1. MoMn3Ni12 (P4/mmm): r²SCAN magnetization M 0.00 μB/atom
2. VCr2Ir5 (Immm): r²SCAN magnetization M 0.09 μB/atom
3. HfTiF6 (R-3m): r2SCAN+U magnetization M 0.00 μB/atom
4. Tl2Pu2Br7 (Cmmm): r2SCAN+rVV10 magnetization M 1.00 μB/atom
5. NaAgPuCl5 (C2/c): r2SCAN+U magnetization M 0.62 μB/atom
6. La6CoZnIn2 (R-3): r²SCAN magnetization M 0.00 μB/atom
7. GdLu7O12 (I212121): r²SCAN magnetization M 0.35 μB/atom
8. Cr2CoPt8 (C2/m): r²SCAN magnetization M 0.00 μB/atom